* Mo6Ta2TiZr [#38]: DFT-PBEsol isotropic aggregate V_P 5.375 km s⁻¹, aggregate shear-wave velocity V_S 2.635 km s⁻¹, θ_D from the mean sound velocity 347.8 K